Computed values

Formula  Space group  Case  Method  Result
Ti₃C₂N  I4/mmm, tetragonal  at the lattice parameters of Zr₃C₂N  optB86b-vdW  density of states N(E) averaged over approximately E_F ± 0.2 eV 0.376 states/eV per atom
V5Ni  P2/m  +1% biaxial strain in the (001) plane  HISS  density of states N(E) averaged over approximately E_F ± 0.2 eV 0.755 states/eV per atom
NbTa₂CN₂  Pm, monoclinic  sheared by +4.5% between the [100] and [010] axes  TM  density of states N(E) averaged over approximately E_F ± 0.2 eV 0.227 states/eV per atom
VSe₂  P6₃/mmc, hexagonal  at the lattice parameters of VS₂  HSE06+D3(BJ)  density of states N(E) averaged over approximately E_F ± 0.2 eV 0.102 states/eV per atom; DOS spin polarization near E_F -16.62 %; highest spin magnetic moment among all atomic sites 1.000 μ_B
Al₃Pt₂Nb  P4/mmm, tetragonal  -  TM  density of states N(E) averaged over approximately E_F ± 0.2 eV 0.426 states/eV per atom
VW₃NbC₅  P3m1, trigonal  -  PBEsol  density of states N(E) averaged over approximately E_F ± 0.2 eV 0.491 states/eV per atom; arithmetic mean of the Voigt and Reuss shear moduli 202.1 GPa; VRH Young's modulus 509.8 GPa; single-crystal elastic constant C11 612.9 GPa; single-crystal elastic constant C12 230.3 GPa; single-crystal elastic constant C13 169.2 GPa
NbF₄  I4/mmm, tetragonal  under uniaxial strain of -2% in the [100] direction  r²SCAN+rVV10+SOC  density of states N(E) averaged over approximately E_F ± 0.2 eV 0.489 states/eV per atom; strain energy per atom 5.536 meV/atom; tension-positive uniaxial stress -6.915 GPa
Sc₄SiSe₃  I4/mmm, tetragonal  under uniaxial strain of -1% in the [100] direction  HSE06  density of states N(E) averaged over approximately E_F ± 0.2 eV 0.313 states/eV per atom; strain energy per atom 1.329 meV/atom; tension-positive uniaxial stress -2.151 GPa
CoRuLaAs₂  I-4m2, tetragonal  -  HSE06  density of states N(E) averaged over approximately E_F ± 0.2 eV 0.272 states/eV per atom; arithmetic mean of the Voigt and Reuss shear moduli 64.63 GPa; VRH Young's modulus 164.4 GPa; single-crystal elastic constant C11 250.8 GPa; single-crystal elastic constant C12 78.45 GPa; single-crystal elastic constant C13 85.49 GPa
InRuZr₂  P4/mmm, tetragonal  -  PBEsol+SOC  density of states N(E) averaged over approximately E_F ± 0.2 eV 0.797 states/eV per atom
AlTi₄C₂S  P-6m2, hexagonal  -  rSCAN  density of states N(E) averaged over approximately E_F ± 0.2 eV 0.272 states/eV per atom
Ba3Ca  I4/mmm  on the lattice of Ba3Sr  rMS-RPBEl  density of states N(E) averaged over approximately E_F ± 0.2 eV 1.804 states/eV per atom; mean Fermi speed 1.947 10⁵ m/s